Compound & Symmetry & System & Method & Specific surface energy [J m-2] \\
\hline
Bi1 K1 Te2 & R$\bar{3}$m & (11$\bar{2}$0) surface plane, film 4.5 angstroms in thickness & DFT-PBEsol & 0.24 \\